formula, case, theory, remark, result
bare α-Al2O3(0001), "surface Al atom (bonded to 3 O, and to I of the adsorbate; 0.4 Å above the adsorbate-free surface's top heavy atom; one of 3 alike) beside reacted HfI4 (split into HfI3 (on Al and O) and I (on Al)), coverage 0.73 per nm²", r²SCAN ΔSCF on r²SCAN+rVV10 geometries, "its lab check passed, but had no case like this; other products may be lower", Al 2p3/2 chemical shift referenced to the substrate's own Al 2p3/2 line 0.36 eV; Al 2p3/2 initial-state shift vs. the substrate line 0.37 eV; Al 2p3/2 core-level shift from the substrate line (final-state part only) -0.01 eV
β-Si3N4 (0001) with surface densities of 6.0 nm⁻² for NH2 and 6.0 nm⁻² for NH, "Al atom (in C3H9AlNO; bonded to O and N, and to 3 N of the surface) of the adsorbed product of the step N-AlMe(OiPr)* + NH3 → N-Al(NH2)(OiPr)* + CH4 (earlier: AlMe2(OiPr) monomer binds at N-H and loses Me as CH4), 0.67 nm⁻² coverage", r²SCAN ΔSCF on r²SCAN+rVV10 geometries, not checked against measurements; the product may have lower forms, Al 2p3/2 XPS chemical shift with respect to Al bound to O and 2 C in gas-phase dimethylaluminium isopropoxide -1.96 eV; initial-state part of the Al 2p3/2 shift (relative to Al bonded to O and 2 C in gaseous AlMe2(OiPr)) -0.64 eV; final-state (screening) part of the Al 2p3/2 shift (relative to Al bonded to O and 2 C in gaseous AlMe2(OiPr)) -1.32 eV